Within PET-OMat-S (machine-learned potential), HgCuAgSiSe$_4$ (space group I$\bar{4}$, tetragonal) is found to have an elastic stiffness c44 of 26.23 GPa, a polycrystalline Poisson's ratio ν (Hill average) of 0.340, an isotropic aggregate V$_P$ of 3.602 km/s, a transverse sound velocity v$_t$ of the polycrystalline aggregate of 1.775 km/s and a Debye temperature (elastic) of 203.3 K.
yttrium orthoaluminate (YAlO$_3$) (space group R$\bar{3}$, rhombohedral) was studied in TM, where its m$_e$* equals 0.69 mₑ.
Within MACE-MPA-0+D3(BJ) (machine-learned potential), ordered Ba$_{0.5}$Sr$_{0.5}$TeO$_3$ (space group R$\bar{3}$, rhombohedral) is found to have a Hill-averaged shear modulus G$_H$ of 18.49 GPa, an E$_{VRH}$ of 48.29 GPa, an elastic stiffness c11 of 93.44 GPa, an elastic stiffness c12 of 46.03 GPa, an elastic stiffness c13 of 27.07 GPa and an elastic stiffness c33 of 37.83 GPa.
CuPd$_2$Sn (space group Fm$\bar{3}$m, cubic) was studied in HSE06 hybrid DFT, where its lowest Γ-point phonon frequency excluding acoustic modes (imaginary reported as negative) equals 124.4 cm⁻¹.
Within PET-MAD-S 1.6 (machine-learned potential), ZnAg$_5$ (space group P$\bar{6}$m2, hexagonal) is found to have a Hill-averaged shear modulus G$_H$ of 30.83 GPa, an E$_{VRH}$ of 82.41 GPa, an elastic stiffness c11 of 129.2 GPa, an elastic stiffness c12 of 69.27 GPa, an elastic stiffness c13 of 54.37 GPa and an elastic stiffness c33 of 141.9 GPa.
NbCo (space group P2/m) was studied in r2SCAN meta-GGA, where its density equals 9.069 g cm⁻³, its ⟨d$_{NN}$⟩ equals 2.586 angstrom, its unit-cell parameter a equals 4.652 angstrom, its unit-cell parameter b equals 2.738 angstrom, its lattice constant c equals 6.818 angstrom and its interaxial angle β in the conventional cell equals 106.2 deg.
Zr$_3$MgN (space group Pmmm, orthorhombic) ((100)-plane biaxial strain: -2.4%) was studied in PET-OMAD-S (machine-learned potential) (remark: without LO-TO splitting), where its top zone-centre optical mode equals 593 cm⁻¹.
Within r2SCAN meta-GGA, CSi3Ge4 (space group P3m1) is found to have a cell volume per atom of 19 A^3/atom.
VNaK$_2$O$_8$ (space group I$\bar{4}$2m, tetragonal) was studied in r2SCAN meta-GGA, where its cell volume per atom equals 13 A^3/atom.
Within GGA-PBEsol, CdHg$_2$SeTe$_2$ (space group Cm, monoclinic) (remark: without LO-TO splitting) is found to have a top zone-centre optical mode of 176 cm⁻¹.
Al$_2$B$_3$N$_4$P (space group Imm2, orthorhombic) was studied in GGA-PBEsol, where its lowest Γ-point phonon frequency excluding acoustic modes (imaginary reported as negative) equals 209.5 cm⁻¹.
LiScAuAl (space group F-43m) was studied in HSE06 hybrid DFT, where its theoretical bandgap energy equals 0.6 eV.
Hf2ZrGa3Al6 (space group Fmmm) (+1.6% biaxial strain in the (001) plane, other dimensions held) was studied in GGA-PBEsol, where its lowest Γ-point phonon frequency excluding acoustic modes (imaginary reported as negative) equals 70.66 cm⁻¹.
GaAl$_2$Zn$_6$V$_3$ (space group C2/m, monoclinic) (pressurized to 8 GPa) was studied in HSE06 hybrid DFT, where its cell volume per atom equals 13 A^3/atom.
AgAuAl2O4 (space group P-6m2) (+2% uniaxial strain along [0001]) was studied in PBEsol+D3, where its strain-induced change in total energy equals 6.425 meV atom⁻¹ and its uniaxial stress (+ tensile, − compressive) equals 9.338 GPa.
Within HISS+SOC, ZrGe2O6 (space group P-31m) (+2.25% shear strain between [11-20] and [0001]) is found to have a theoretical lowest direct bandgap of 6.387 eV.